First-principles data

compound & space group & system & method & remark & surface energy σ [J/m2] & measured \\
\hline
(11-20)-oriented wurtzite indium phosphide surface & - & 8.4 Å slab & DFT-PBEsol & doubtful: it includes the strain energy of another functional's geometry & 0.59 & InP (F-43m): surface energy 0.86 J/m² ((110) face, fracture surface energy) \\
strontium ruthenium arsenide SrRu$_{2}$As$_{2}$ & I4/mmm & (100) facet, 8.3 Å slab & DFT (LDA) & doubtful: it includes the strain energy of another functional's geometry & 1.69 & - \\
magnesium manganese molybdenum nitride MgMnMo$_{2}$N$_{4}$ & P-3m1 & (11-20) facet, 7.1 Å slab & DFT-r2SCAN & doubtful: it includes the strain energy of another functional's geometry & 2.77 & - \\
(11-20)-oriented hexagonal antiperovskite Ba$_{3}$NSb surface & - & 7.6 Å slab & RPBE & doubtful: it includes the strain energy of another functional's geometry & 0.48 & - \\
(110)-oriented rock-salt silver chloride surface & - & 21.2 Å slab & PET-OMAD-S (machine-learned potential) & - & 0.38 & - \\
Au$_{3}$AgIn intermetallic & P3m1 & (11-20) facet, 6.9 Å slab & DFT-PBE & - & 0.65 & - \\
(100)-oriented CrB-type GeY surface & - & 8.6 Å slab & DFT-PBE & - & 1.50 & - \\
(001)-oriented pseudobrookite-type magnesium dititanate surface & - & 5.0 Å slab & DFT-PBEsol & - & 1.36 & - \\
titanium palladium silicide TiPdSi$_{2}$ & P2$_{1}$/m & (010) facet, 3.5 Å slab & PET-OMAD-S (machine-learned potential) & - & 1.48 & - \\
(100)-oriented AsCr$_{2}$P surface & Pmn2$_{1}$ & 6.2 Å slab & DFT-PBE & doubtful: it includes the strain energy of another functional's geometry & 1.83 & - \\
(11-20)-oriented AsGa$_{2}$N surface & R3m & 7.2 Å slab & DFT-PBE & doubtful: the cell isn't fully relaxed & 0.15 & - \\
gallium aluminum oxide GaAlO$_{3}$ & R3c & (11-20) facet, 9.8 Å slab & DFT-PBEsol & - & 1.82 & - \\